Simulation summary

## Y2Sc5InN8 (Cmmm), +1.5% shear strain between [010] and [001]
DFT (LDA) results
energy relative to the unstrained cell: 1.202 meV/atom
shear stress: 2.158 GPa

## MoSeTe (P6̄m2), (0001)-plane biaxial strain: -4.5%, cell clamped out of plane
DFT (LDA) results
energy relative to the unstrained cell: 63.50 meV/atom
mean in-plane stress, positive in tension: -11.42 GPa

## In₂PAs (P4̄m2), (110)-plane biaxial strain: +2%, cell clamped out of plane
GFN1-xTB (tight binding) results
energy relative to the unstrained cell: 8.386 meV/atom
mean in-plane stress, positive in tension: 2.341 GPa

## Ga2S2Te (I41md), +1.2% biaxial strain in the (001) plane
SevenNet-l3i5 (machine-learned potential) results
energy relative to the unstrained cell: 1.221 meV/atom
mean in-plane stress, positive in tension: 0.594 GPa